Simulation summary

| formula | symmetry | theory | result |
|---|---|---|---|
| Rb2CoNp3O12 | R-3m | DFT-r2SCAN | V/N 16 Å³/atom |
| triclinic Na2AgMnBr6 | P1, No. 1 | r2SCAN+U+rVV10 | resistivity–mean free path product along the worst axis 146 ×10⁻¹⁶ Ω m²; transport spin polarization P$_{t}$ 100 % |
| C$_{16}$H$_{28}$MnN$_{10}$O$_{10}$ | No. 2 | r2SCAN+rVV10 | E$_{form}$ -0.4 eV per atom |
| Tl3CuTe2Se6 | C2/m | r2SCAN+rVV10 | occupied Te 5s band center relative to the Fermi level -11.99 eV; occupation n_5p per Te atom 3.3; occupation n_4p per Se atom 4.5; occupied Se 4p band center relative to the Fermi level -3.21 eV |
| Ti3CAs | Cmcm | DFT-r2SCAN | imaginary part of the dielectric constant due to interband transitions at 3 eV 13; imaginary part of the dielectric constant due to interband transitions at 5 eV 11 |
| Mg$_{4}$IrAg$_{2}$ | No. 166 | DFT-r2SCAN | elastic constant C$_{11}$ 122 GPa; elastic constant C$_{12}$ 57.5 GPa; elastic constant C$_{13}$ 43.6 GPa; elastic constant C$_{33}$ 111 GPa; elastic constant C$_{44}$ 28.2 GPa; elastic constant C$_{14}$ -4.0 GPa |
| K$_{2}$AgPbBr$_{6}$ | No. 14 | r2SCAN+rVV10 | DOS at E$_{F}$ 0.22 per eV per atom |
| Pd$_{2}$ZnAl$_{6}$ | No. 12 | DFT-r2SCAN | bandwidth of hyperbolic dispersion 0.00 eV; average imaginary part of the interband relative permittivity (800–2500 nm) 82 |
| Li$_{2}$FeV(P$_{2}$O$_{7}$)$_{2}$ | No. 1 | r2SCAN+U | saturation magnetisation μ_0M_s 0.13 T |
| Ni$_{8}$ZnGe$_{2}$ | No. 71 | DFT-r2SCAN | occupation n_3d per Ni atom 8.9; occupied Ni 3d band center relative to the Fermi level -1.79 eV; occupation n_3d per Zn atom 10; occupied Zn 3d band center relative to the Fermi level -7.22 eV; occupation n_4s per Ge atom 1.5; occupied Ge 4s band center relative to the Fermi level -9.98 eV |
| V$_{3}$MnRu$_{4}$ | No. 47 | DFT-r2SCAN | resistivity–mean free path product along the worst axis 43.4 ×10⁻¹⁶ Ω m² |
| La$_{4}$SbAs$_{2}$P | No. 10 | r2SCAN+rVV10 | imaginary part of the dielectric constant due to interband transitions at 0.5 eV 9.2; imaginary part of the dielectric constant due to interband transitions at 0.75 eV 11; imaginary part of the dielectric constant due to interband transitions at 1 eV 10; imaginary part of the dielectric constant due to interband transitions at 1.25 eV 9.2; imaginary part of the dielectric constant due to interband transitions at 1.5 eV 9.3; imaginary part of the dielectric constant due to interband transitions at 2 eV 8.3 |
| Ti$_{6}$CuZn$_{5}$ | No. 65 | DFT-r2SCAN | magnetic moment per atom 0.0 Bohr magnetons per atom |
| NaCuHf$_{2}$Se$_{5}$ | No. 63 | DFT-r2SCAN | calculated min. direct gap 0.82 eV; calculated SOC-corrected band gap 0.76 eV |
| Ra$_{2}$CrNpO$_{6}$ | No. 225 | r2SCAN+U | energy above the hull (EAH) 0.0 meV atom⁻¹; ρ$_{calc}$ 9.38 g/cc; energy of formation including the spin-orbit interaction -3.094 eV per atom |
| Y$_{3}$Ir$_{2}$ | No. 164 | DFT-r2SCAN | lightness in the CIE L*a*b* color space 76; CIELAB a* (+ red, − green) -2; yellowness (b*) 2; CIELAB chroma C* 3 |